{"compound": "hydroxylated low-cristobalite SiO2(101) with 4.9 non-geminal silanols per nm²", "system": "etch step (*O)3SiF + HF(g) + H2O(g) → (*O)2SiF2 + *OH + H2O(g) (HF breaking the Si-O back bond, with H2O as the proton's relay; biaxially strained by +4%), 1.76 nm² surface cell", "method": "r2SCAN+rVV10", "Si-F separation at the saddle point (bond formed in the reaction) [Å]": 1.69, "O-H distance at the transition state (a bond that the reaction forms, shorter of two) [Å]": 1.01, "O-H distance at the transition state (a bond that the reaction forms, longer of two) [Å]": 2.04, "fluorine-hydrogen distance in the transition-state geometry, for the bond that breaks [Å]": 1.54, "oxygen-hydrogen distance in the transition-state geometry, for the bond that breaks [Å]": 0.99, "silicon-oxygen distance in the transition-state geometry, for the bond that breaks [Å]": 1.74}
{"compound": "Si(100)-(2×1) slab fully H-capped at the dimers, one H per dimer atom", "system": "etch step (*Ge)2(*SiH)SiF + HF(g) → (*Ge)(*SiH)SiF2 + *GeH (HF breaking the Si-Ge back bond; Ge in place of two of the site's Si neighbours), 1.18 nm² surface cell", "method": "r2SCAN+rVV10", "Si-F separation at the saddle point (bond formed in the reaction) [Å]": 1.94, "Ge-H separation at the saddle point (bond formed in the reaction) [Å]": 1.94, "fluorine-hydrogen distance in the transition-state geometry, for the bond that breaks [Å]": 1.06, "silicon-germanium distance in the transition-state geometry, for the bond that breaks [Å]": 2.80, "lower bound on the magnitude of the transition-state imaginary frequency [1/cm]": 413}